formula; space group; functional; shear modulus [GPa]; Young's modulus [GPa]
La3O6Zn; Cmc21, no. 36; r2SCAN; 37; 99